{"formula": "ordered Mg0.5Zn0.5F2", "sg": "Cmmm", "case": "neutral fluorine-site vacancy (V_F) (next to 2 Mg and 1 Zn), 24-atom supercell at -2% (001) epitaxial strain, {001} in tetragonal indexing", "xc": "PBE+D3", "remark": "doubtful: a missing or small moment may come from starting with too little spin, or none", "calculated largest spacing between adjacent energy levels near the Fermi level [eV]": 3.708, "calculated energy separation between the highest filled and lowest empty states [eV]": 0.000}
{"formula": "defect chalcopyrite ZnGa2S4", "case": "aluminum substitutional on zinc (Al_Zn), site fraction 1/5", "xc": "r²SCAN", "calculated largest spacing between adjacent energy levels near the Fermi level [eV]": 2.783, "calculated energy separation between the highest filled and lowest empty states [eV]": 0.000}
{"formula": "ordered Cd0.5Zn0.5S", "sg": "P3m1", "case": "nitrogen substitutional on sulfur (N_S) (next to 3 Cd and 1 Zn), x_N = 25%", "xc": "PBE+D3(BJ)", "remark": "doubtful: the moment doesn't fit the electron count, so bands are partly filled on this k-mesh", "calculated largest spacing between adjacent energy levels near the Fermi level [eV]": 0.307, "calculated energy separation between the highest filled and lowest empty states [eV]": 0.000}
{"formula": "ordered Ge1.5Si1.5N4", "sg": "P-6", "xc": "HSE06@PBE", "calculated largest spacing between adjacent energy levels near the Fermi level [eV]": 4.473, "calculated energy separation between the highest filled and lowest empty states [eV]": 4.473}